Simulation summary

At the DFT (PBE) level, an atomically thin sheet of AsNbSe₄ (on the lattice of AsNbS4) shows a density of states within about 0.2 eV of the Fermi level of 0.291 states/eV per atom. According to PBE+D4, AuO₂ [Cmcm] (+1.6% uniaxial strain along [100]) has a density of states within about 0.2 eV of the Fermi level of 0.772 states/eV per atom. According to DFT (PBE), Pd2CuSn [P-6m2] has a density of states within about 0.2 eV of the Fermi level of 0.393 states/eV per atom and a mean Fermi velocity of 6.473 10⁵ m/s. At the DFT (PBEsol) level, HfSi₂C₂Sn [Imm2] (on the lattice of GeSi2C2Sn) shows a density of states within about 0.2 eV of the Fermi level of 0.243 states/eV per atom. At the DFT (PBE) level, NiAl [Pnma] shows a density of states within about 0.2 eV of the Fermi level of 0.384 states/eV per atom. According to optB88-vdW, NaZn₂ [Fd-3m] (at 2.5 GPa) (remark: doubtful) has a density of states within about 0.2 eV of the Fermi level of 0.299 states/eV per atom. According to SCAN, PbZn₂PBi [P4mm] (remark: doubtful) has a density of states within about 0.2 eV of the Fermi level of 0.385 states/eV per atom. According to DFT-LDA, AuGaTe₂ [P-3m1] has a density of states within about 0.2 eV of the Fermi level of 0.455 states/eV per atom and a mean Fermi velocity of 7.193 10⁵ m/s. In the lab, Al (fcc, Fm-3m) shows a shear modulus of 26 GPa and a Young's modulus of 72 GPa (293 K). According to r2SCAN meta-GGA, dhcp Al [P63/mmc] has a density of states within about 0.2 eV of the Fermi level of 0.361 states/eV per atom, a mean Fermi velocity of 13.53 10⁵ m/s, a shear modulus (Hill average) of 39.05 GPa, a Young's modulus (Hill average) of 102.6 GPa, an elastic constant C11 of 154.0 GPa and an elastic constant C12 of 66.73 GPa. According to r2SCAN+rVV10, Pb₂SnTiSe₆ [Pmm2] has a density of states within about 0.2 eV of the Fermi level of 0.119 states/eV per atom. According to DFT (PBE), PdAuAgIn [F-43m] (-0.75% biaxial strain in the (111) plane) has a density of states within about 0.2 eV of the Fermi level of 0.304 states/eV per atom and a mean Fermi velocity of 12.07 10⁵ m/s. According to DFT (PBEsol), Bi2MnFeO6 [R3] (-3% biaxial strain in the (0001) plane) has a density of states within about 0.2 eV of the Fermi level of 0.352 states/eV per atom, a spin polarisation near the Fermi level of -98.94 %, a largest spin moment on one atom of 3.449 μB and a mean in-plane stress, positive in tension of -8.450 GPa. At the WC level, NiCu [Cmmm] (remark: doubtful) shows a density of states within about 0.2 eV of the Fermi level of 0.854 states/eV per atom. According to revPBE, PtSn4-type IrSn₄ has a density of states within about 0.2 eV of the Fermi level of 0.399 states/eV per atom. At the r2SCAN meta-GGA level, CdMg [P-6m2] (on the lattice of CdZn) shows a density of states within about 0.2 eV of the Fermi level of 0.273 states/eV per atom and a mean Fermi velocity of 12.32 10⁵ m/s. According to AM05, SiSn [R3m] (+5.4% shear strain between [1-100] and [11-20]) has a density of states within about 0.2 eV of the Fermi level of 0.099 states/eV per atom.